Simulation summary

## monoclinic Ca3 O12 Ti4 Y1 in Pm
r2SCAN+U results
Ca rms displacement from equilibrium along a, ⟨u_a²⟩^(1/2), at 298 K: 0.081 Å
r.m.s. amplitude of vibration of calcium parallel to the b axis at 298 K: 0.083 Å
rms vibrational amplitude of calcium in the c direction at 298 K: 0.080 Å
Y rms displacement from equilibrium along a, ⟨u_a²⟩^(1/2), at 298 K: 0.072 Å
r.m.s. amplitude of vibration of yttrium parallel to the b axis at 298 K: 0.070 Å
rms vibrational amplitude of yttrium in the c direction at 298 K: 0.067 Å

## triclinic Fe1 H10 N4 O8 S2 in P$\bar{1}$
r2SCAN+U+rVV10 results
rms vibrational amplitude of iron in the c direction at 298 K: 0.100 Å
rms vibrational amplitude of nitrogen in the c direction at 298 K: 0.109 Å

## Gd2CF2 in P-3m1
DFT (r2SCAN) results
rms vibrational amplitude of gadolinium in the c direction at 298 K: 0.065 Å
square root of the mean-square displacement (MSD) of Gd along an axis normal to c at 298 K: 0.067 Å
rms vibrational amplitude of carbon in the c direction at 298 K: 0.082 Å
square root of the mean-square displacement (MSD) of C along an axis normal to c at 298 K: 0.078 Å
rms vibrational amplitude of fluorine in the c direction at 298 K: 0.087 Å
square root of the mean-square displacement (MSD) of F along an axis normal to c at 298 K: 0.089 Å

## orthorhombic B5 F3 O7 Pb1 in Cmc2$_{1}$
DFT (r2SCAN) results
Pb rms displacement from equilibrium along a, ⟨u_a²⟩^(1/2), at 298 K: 0.085 Å
r.m.s. amplitude of vibration of lead parallel to the b axis at 298 K: 0.114 Å
rms vibrational amplitude of lead in the c direction at 298 K: 0.097 Å
B rms displacement from equilibrium along a, ⟨u_a²⟩^(1/2), at 298 K: 0.074 Å
r.m.s. amplitude of vibration of boron parallel to the b axis at 298 K: 0.119 Å
rms vibrational amplitude of boron in the c direction at 298 K: 0.086 Å